Simulation summary

ThMoB4 (Cmmm)
functional: r²SCAN
formation energy from the elements: -0.60 eV per atom

InRh₆Sc₅ (Cmmm, #65)
functional: r²SCAN
interband imaginary permittivity ε″ at 0.5 eV: 79
interband imaginary permittivity ε″ at 0.75 eV: 53
interband imaginary permittivity ε″ at 1 eV: 48
interband imaginary permittivity ε″ at 1.25 eV: 32
interband imaginary permittivity ε″ at 1.5 eV: 21
interband imaginary permittivity ε″ at 2 eV: 12